First-principles data

When tetragonal Sn(100)/hexagonal NiAs(10-10), coincidence cell 2 is calculated with r2SCAN+rVV10, the work of separation is 1.32 J/m², the shortest distance across is 2.63 Å and the contact potential is -1.12 eV. We ran r2SCAN+rVV10 with HSE06 band edges on a cubic PbTe(110)/cubic Si(100) junction, coincidence cell 4 and found that its valence offset (film less substrate) is -0.154 eV and its conduction offset (film less substrate) is -0.884 eV. We ran r2SCAN+rVV10 on I4/mcm Ta5Si3(110) on Cmc21 Rb2S3(110) (remark: this method failed a lab check: work of separation) and found that its work of separation is 1.96 J/m². We ran r2SCAN+rVV10 on hexagonal Hf(0001)/cubic CdS(111)A (remark: this method failed a lab check: work of separation) and found that its work of separation is 3.04 J/m². When tetragonal SnO(001)/cubic CeO2(110) is calculated with r2SCAN+rVV10, the work of separation is 0.425 J/m², the shortest distance across is 3.39 Å and the interface dipole is 0.0805 eV. When SrS3 (space group Pc, No. 7) is calculated with HSE06 with spin-orbit coupling where it matters, at 300 K, the density-of-states mass of the holes in HSE06 is 0.97 mₑ. We ran r2SCAN+rVV10 on a WSe2/Bi2Te3 van der Waals heterostructure and found that its binding energy is 15.2 meV/Å², its spacing is 3.59 Å and its interface dipole is -0.0374 eV. When orthorhombic Cd2GeAs4(001)/cubic LaAlO3(100) is calculated with r2SCAN+rVV10, the work of separation is 1.33 J/m², the shortest distance across is 2.13 Å and the interface dipole is 1.69 eV. We ran r2SCAN+rVV10 on HfO2(011) (Pbca)/trigonal Cs2PtC2(10-10) and found that its work of separation is 0.724 J/m², its shortest distance across is 2.78 Å and its interface dipole is 2.51 eV. When a CaFI/WTeSe van der Waals heterostructure is calculated with r2SCAN+rVV10 with HSE06 band edges, the electron barrier from the lower sheet into the upper is 2.09 eV. When P-3m1 TiTe2(0001) on R-3m RbNdS2(10-14) is calculated with r2SCAN+rVV10, the shortest distance across is 3.50 Å and the interface dipole is 0.591 eV. We ran r2SCAN+rVV10 with HSE06 band edges on an orthorhombic Sb2S3(100)/tetragonal Ba2PbO4(110) junction and found that its valence offset (film less substrate) is 1.03 eV and its conduction offset (film less substrate) is 0.401 eV.